Calculated properties

Compound, Space group, System, Method, Remark, Result
gas-phase reaction La(iPr-fmd)3 + H2O → La(OH)(iPr-fmd)2 + HiPr-fmd, -, "iPr-fmd: N,N'-diisopropylformamidinato", transition-state theory on ωB97M(2)//PBE0-D3(BJ), not checked against measurements; the saddle lies below the separated products; the reactants first form a complex; the barrier from the reactants' complex may be much higher, "log10(k′/s⁻¹), with k′ the pseudo-first-order rate constant at 100 Pa co-reactant and 300 °C 6.8; log10(k′/s⁻¹), with k′ the pseudo-first-order rate constant at 100 Pa co-reactant and 400 °C 6.1"
Bi-for-Ta substitution in amorphous Ta2N, -, mean over sites, RPBE on r2SCAN geometries, not checked against measurements; a learned potential made the glass; only 1 site gave a value; sites were chosen for an easy hop of the host's atom, barrier to jump into a neighbouring Ta vacancy 0.89 eV
molybdenum phosphide (MoP), P-6m2, "free-standing (0001) nanofilm (thickness 3.98 nm), 25 atomic layers, both faces Mo-terminated, 300 K, current along [11-20]", r2SCAN, not checked against measurements, ballistic conductance per unit width for a Fermi level shift of -0.2 eV 28.7 G₀/nm; ballistic conductance per unit width for a Fermi level shift of -0.1 eV 29.7 G₀/nm; ballistic conductance per unit width for a Fermi level shift of +0.1 eV 27.9 G₀/nm; ballistic conductance per unit width for a Fermi level shift of +0.2 eV 27.4 G₀/nm
clean copper (111) versus OH-terminated amorphous SiO2 (4.1 OH/nm²), -, "initial uptake of HfI4 with no inhibitor, precursor at 10 Pa", transition-state theory on r2SCAN+rVV10 (no better than guessing on published processes), "this method missed its lab check on sticking probabilities; first steps on ideal surfaces, not a film's selectivity; one patch of a glass that a learned potential made; the reference surface relaxed to a lower form; the slab has a lower form; this approach missed its lab check on selectivity; uptake on Cu(111) may be too high", base-10 logarithm of the uptake rate on Cu(111) relative to SiO2 at 150 °C 0.0; base-10 logarithm of the uptake rate on Cu(111) relative to SiO2 at 250 °C 0.0; base-10 logarithm of the uptake rate on Cu(111) relative to SiO2 at 350 °C 0.0